Calculated properties

Q: What does r2SCAN give for a Sn<sub>Ge</sub> center (next to 4 Si) in ordered Si<sub>0.5</sub>Ge<sub>0.5</sub> (No. 44) (1 out of 16)?
A: The substitutional energy is 0.51 eV.

Task: estimate the PET-OMat-S (machine-learned potential) result for ordered In<sub>0.2</sub>Al<sub>0.8</sub>As<sub>0.2</sub>Sb<sub>0.2</sub>P<sub>0.6</sub> (No. 8).
Answer: formation energy per atom -0.41 eV atom⁻¹

Task: estimate the PBEsol result for the (10-11) surface of Nb<sub>2</sub>Mo<sub>3</sub> (No. 166) (11.2 Å thick film).
Answer: workfunction 3.52 eV

Q: What does PBEsol give for the (11-20) surface of Ti<sub>4</sub>AlSnC<sub>2</sub> (No. 187) (4.6 Å thick film)?
A: The near-Fermi-level density of states (DOS, window half-width ≈ 0.2 eV) is 0.720 states/eV per atom.

Q: What does HSE06 give for the (11-20) surface of YRh2PdGa4 (R-3m) (8.4 Å film) (remark: doubtful: it includes the strain energy of another functional's geometry)?
A: The surface energy σ is 1.36 J/m^2.

Task: estimate the TM result for a Cl<sub>Se</sub> center (next to 3 W) in TaWS<sub>2</sub>Se<sub>2</sub> (No. 160) (1 out of 8) (remark: doubtful: it includes the strain energy of another functional's geometry).
Answer: substitutional energy 0.65 eV

Task: estimate the HISS result for the (110) surface of ScSeS (P-1) (11.5 Å film).
Answer: electron affinity 4.27 eV

Q: What does PBEsol give for the (110) surface of CsCl-type YbIr (13.9 Å thick film)?
A: The workfunction is 3.63 eV.